| Crystal | Symmetry | System | Functional | Remark | Result |
|---|---|---|---|---|---|
| an extra Ni atom in amorphous CaMgSi2O6 | - | charge +1, mean over cells | PBEsol on r2SCAN geometries | not checked against measurements; a learned potential made the glass | E_m (10 Å, from lowest-energy site) 1.17 eV |
| loss of one Br atom from adsorbed Al(CH3)Br to the Mo(111) surface, leaving Al(CH3)* and Br* | - | - | r2SCAN+rVV10//rev-vdW-DF2 | this method puts whole depositions too far uphill | reaction energy with each species adsorbed separately -0.43 eV |
| zinc-blende Si0.5Ge0.5 | - | N substitutional on Si, atomically ordered alloy, net magnetization 1 μB/cell (q = 0), 0 μB/cell (q = -1), metastable structure at q = -1 | HISS + one-dimensional multiphonon theory with HSE06 coupling | the same atoms are lower as another defect; other routes probably dominate; such values missed their lab check badly, and real capture can be far faster | electron-capture cross section of the 0 charge state at room temperature, direct multiphonon process 2.1e-16 cm² |
| free-standing ZrO2 slab (parent phase: polar orthorhombic Pca21, orientation: (111), cation layers: 5) | - | polarization along c, NH substituted for O on both surfaces, 2 per surface per 46 Å² cell | r2SCAN on r2SCAN+rVV10 geometries | not checked against measurements; includes the effect of the field from its faces' net charge | slab excess energy over the bulk crystal and isolated NH3 and H2O at 0 K, divided by the combined area of both faces 2.064 J m-2; E_rel w.r.t. bulk monoclinic P21/c, NH3(g) and H2O(g) at 0 K 639.4 meV per cation; E(products) − E(reactants) per O replaced by NH when the bare slab reacts with NH3 and liberates H2O 1.021 eV |
| Hf0.5Zr0.5O2 with the monoclinic P21/c structure and 6.25% cationic substitution by Te | - | fully relaxed Hf15Zr15Te2O64 supercell, one special quasi-random structure | r2SCAN+rVV10 | not checked against measurements | average high-frequency dielectric constant ε_∞ 4.85 |
| bare W(110) | - | reaction MoOF4 → MoF4* + O* at a full inhibitor layer of acetic acid (bound by AcOH → C2H3O2* + ½ H2; 7.4 per nm²), 1.48 nm² cell | r2SCAN+rVV10 | not checked against measurements; from a constrained structure, not a true saddle; the inhibitors move aside, over an unknown barrier | saddle-point energy relative to the isolated reactants 0.55 eV; change in transition-state energy due to the inhibitor (inhibited − uninhibited, most favorable site on each) 4.82 eV |
| gaseous tBuCHO⁺ | - | doublet, cation of: 2,2-dimethylpropanal | ωB97X-D3(BJ) | - | zero-point energy correction 3.757 eV |
| polar o-HfO2 with 18.8% of the cations replaced by Nd and 4.69% of the O sites left vacant as compensation | - | fully relaxed Hf26Nd6O61 supercell, one special quasi-random structure | r2SCAN+rVV10 | the polar phase is strongly distorted | volume/cation 34.81 Å^3; average anion off-centring along the polar direction, relative to the fluorite sites 0.198 Å |
| isolated system of one neutral lithium atom and one neutral technetium atom | - | head-on impact, CM-frame energies, lowest electronic state obtained | scalar-relativistic r2SCAN | not checked against measurements; r2SCAN's free Tc atom has a configuration that isn't the lowest in CCSD(T) | closest-approach distance at 1 eV 1.722 Å; closest-approach distance at 3 eV 1.480 Å; closest-approach distance at 10 eV 1.195 Å; closest-approach distance at 30 eV 0.958 Å; closest-approach distance at 100 eV 0.705 Å |
| pristine AlN (10-10) facet | - | F atom (bonded to Al of the surface; F-surface Al 1.68 Å) of reacted SF6 (split into F3S (on N) and 3 × F (on Al)), at a coverage of 1.08/nm² | PBEsol ΔSCF on r2SCAN+rVV10 geometries | its lab check passed, but had no case like this; other products may be lower | F 1s binding energy (referenced to the vacuum level of the adsorbate-free surface, calibrated to one measured line) 688.76 eV |
| bare Ru(0001) | - | reaction RuCpEt(CO)2 → Ru(C5H5)Et(CO)* + CO* (RuCpEt(CO)2 = dicarbonyl(cyclopentadienyl)(ethyl)ruthenium) at a full inhibitor layer of bis(dimethylamino)dimethylsilane (bound by SiMe2(NMe2)2 → SiC6H17N2* + ½ H2; 1.9 per nm²), less one molecule per cell,, 1.57 nm² cell | optB88-vdW//r2SCAN+rVV10 | not checked against measurements | ΔE, separated reactants → adsorbed products -2.74 eV |
| amorphous In-Zn oxide (In:Zn = 1:1) | - | Zn atom (neighbours O at 1.93, 1.97 and 2.20 Å; H at 1.59 Å; nearest metal Zn at 2.78 Å; 1.59 Å from the defect) at an O vacancy holding one H (charge -1; as H on metal; the missing O was bonded to 2 In and 1 Zn; nearest metals In at 1.6 Å, In at 1.8 Å, Zn at 2.3 Å, In at 3.2 Å and In at 3.3 Å) | r2SCAN ΔSCF | not checked against measurements; a learned potential made the glass; the structure isn't a minimum in HSE06; it may ionize in a larger cell; metals trap two of the electrons, and in HSE06 such forms are almost never as stable as charge +1; without the cell's charged background, about 0.2 eV higher per unit of positive charge | XPS chemical shift ΔE_b of the Zn 2p level relative to its mean in the defect-free film 0.35 eV |
| Si-terminated TiSi(210) (lattice constants b < c < a) with adsorbed SiH2 | - | - | r2SCAN+rVV10//rev-vdW-DF2 | the same calculation in rev-vdW-DF2 missed its lab check | formation energy relative to SiH4(g) and H2(g) -0.62 eV |
| isolated system of one neutral chlorine atom and one neutral yttrium atom | - | zero of energy at infinitely separated atoms, lowest electronic state obtained | scalar-relativistic r2SCAN | not checked against measurements | interaction energy at a separation of 1.1 Å 82.72 eV; interaction energy at a separation of 1.2 Å 55.44 eV; interaction energy at a separation of 1.3 Å 37.16 eV; interaction energy at a separation of 1.4 Å 23.71 eV; interaction energy at a separation of 1.5 Å 14.35 eV; interaction energy at a separation of 1.6 Å 7.832 eV |
| In–P bond cleavage in In(OH)2(H2O)-PH2 (a cluster model of InP) by HF in aqueous solution | - | no further explicit waters, etchant at 1 mol/L, a path on which the metal first binds the new group | DLPNO-CCSD(T)/CBS//B3LYP-D4 plus ωB97M-V/SMD solvation | this method missed its lab check; includes the metal's uptake of water; the metal may hold too few waters | ΔG(separated reactants → product complex) at 25 °C 6.2 kJ mol⁻¹ |
| amorphous mixed oxide of indium, gallium and zinc in the atomic proportions 10:1:1 | - | In atom (bonded to 5 O at 2.10 to 2.19 Å), defect-free quenched configuration #3 | r2SCAN | such values missed their lab check, which had only other elements; a learned potential made the glass | ¹¹⁵In quadrupolar coupling constant C_Q 88 MHz; quadrupole asymmetry parameter η 0.49 |
| TaF4 on Si-terminated TaSi2(10-12) | - | - | rev-vdW-DF2 | this method missed its lab check on binding energies | harmonic Gibbs free energy of adsorption at 10 Pa and 200 °C -0.98 eV; harmonic Gibbs free energy of adsorption at 10 Pa and 300 °C -0.71 eV; harmonic Gibbs free energy of adsorption at 10 Pa and 400 °C -0.44 eV |
| wurtzite-structure AlN with 8.33% of its cation sites occupied by B | - | (0001) epitaxial film, +2% biaxial strain, alloy modeled by one Al44B4N48 SQS | r2SCAN | not checked against measurements | static dielectric constant perpendicular to c at fixed strain 8.75; c-axis static dielectric constant, strain-clamped 9.95 |
| TiO2 in the rutile structure | - | (101) film clamped to the lattice of SnO2, space group Pc | PBEsol | not checked against measurements | frequency of the lowest optical mode at Γ in the 24-atom cell without LO-TO splitting 89 1/cm; frequency of the hardest optical Γ mode in the 24-atom cell with no LO-TO correction 766 1/cm |
| TiSi2(001) (Strukturbericht C54, clean surface) | - | N atom (in C2H6N; bonded to 2 C, and to Ti of the surface; one of 2 alike) of reacted Sn(NMe2)4 (split into C2H6NSn (on Si and Ti), 2 × C2H6N (on Ti) and C2H6N (on Si)), at a coverage of 0.64/nm² | r2SCAN ΔSCF on r2SCAN+rVV10 geometries | its lab check passed, but had no case like this; the thin slab distorts; the surface is metastable, as it has a lower form; other products may be lower | N 1s core-level binding energy relative to E_F (calibrated against one experimental peak) 397.86 eV |
| otherwise Cl-covered Si(001)-2×1 | - | reaction SiH2Cl2(g) → SiH2Cl* + Cl* (dissociative adsorption) at the two atoms of one dimer (bare Si and bare Si), 2.36 nm² cell | RPBE//r2SCAN+rVV10 | r2SCAN+rVV10 missed its lab check on barriers | barrier height referenced to the adsorbed state 0.17 eV; energy of the transition state above the separated reactants 0.23 eV; barrier for the reverse reaction 1.49 eV; overall energy barrier (largest rise from any state to a later one) 0.23 eV |
| gas-phase dissociative ionization e⁻ + dmae → (CH3)2NCH2CH2 + O⁺ + 2 e⁻ | - | parent molecule: 2-dimethylaminoethoxyl radical | r2SCAN-D4//ωB97X-D3(BJ) | not checked against measurements | thermochemical threshold at 0 K 17.89 eV |
| CaPdCd2 | Pnma | r2SCAN structure, axes c < a < b | HSE06 | - | Sharvin conductance per unit area through the (111) plane 0.462 ×10¹⁵ S/m² |
| tetragonal polymorph of ZrO2 (P42/nmc) with 6.25% of its cations replaced by Al, one cation plane normal to the polar phase's b axis being filled before the adjacent one is started, and 1.56% of its O sites left vacant to balance the charge | - | Zr30Al2O63 supercell, zero stress | r2SCAN | not checked against measurements | average high-frequency dielectric constant ε_∞ 5.00 |